{"compound": "VSn2S6", "system": "sheet, +2% biaxial strain in its plane", "method": "LDA", "density of states within about 0.2 eV of the Fermi energy [states/eV per atom]": 0.465, "spin polarization near EF [%]": 59.86, "maximum local spin moment [Bohr magnetons]": 0.676}
{"compound": "V6GaGe", "space_group": "Pm-3", "method": "PBEsol", "a-axis lattice constant [angstrom]": 4.730, "calculated density [g/cc]": 7.030, "average nearest-neighbour interatomic distance [angstrom]": 2.414, "shortest bond length from Ga to its first coordination sphere [angstrom]": 2.650, "longest center-to-vertex distance in the Ga coordination polyhedron [angstrom]": 2.650}
{"compound": "AgInB4C4", "space_group": "P2/m, #10", "method": "revTPSS", "remark": "doubtful: it includes the strain energy of another functional's geometry", "ΔHf [eV atom⁻¹]": 0.28}
{"compound": "zincblende InN", "system": "-3% (001) biaxial strain", "method": "GFN1-xTB (tight binding)", "strain energy per atom [meV/atom]": 10.53, "average in-plane stress (σxx + σyy)/2 (tensile > 0) [GPa]": -3.263}
{"compound": "RuTiCN", "space_group": "P63mc", "method": "MACE-MPA-0 (machine-learned potential)", "lowest zone-centre optic mode frequency (negative when imaginary) [cm^-1]": 51.72}
{"compound": "TaGe2Sb", "space_group": "R3m", "method": "revTPSS", "ΔHf [eV atom⁻¹]": 0.15}
{"compound": "MnFe2Ni9", "space_group": "P4/mmm, #123", "system": "(110) in-plane biaxial strain of +3%, no out-of-plane cell relaxation", "method": "PBEsol", "density of states within about 0.4 eV of the Fermi energy [states/eV per atom]": 0.829, "spin polarization near EF [%]": -41.32, "maximum local spin moment [Bohr magnetons]": 3.240, "strain energy per atom [meV/atom]": 27.70, "average in-plane stress (σxx + σyy)/2 (tensile > 0) [GPa]": 13.44}
{"compound": "YMn4Al8", "space_group": "I4/mmm", "method": "PBE", "V/N [Å3/atom]": 15.1}
{"compound": "YScGaN3", "space_group": "P3m1, #156", "system": "same cell size and shape as YScInN3", "method": "PBEsol", "hole effective mass (harmonic mean over directions) [m0]": 0.586}
{"compound": "In2Si2O7", "space_group": "C2/m", "system": "-1.2% uniaxial strain along [100]", "method": "PBEsol", "remark": "doubtful", "hole effective mass (harmonic mean over directions) [m0]": 2.023}
{"compound": "WMoSe4", "space_group": "C2/m, #12", "method": "CHGNet 0.3.0+D3(BJ) (machine-learned potential)", "V/N [Å3/atom]": 19.9}
{"compound": "Mo6TiPt", "space_group": "Pm-3, #200", "method": "r2SCAN", "remark": "doubtful: it includes the strain energy of another functional's geometry", "ΔHf [eV atom⁻¹]": -0.10}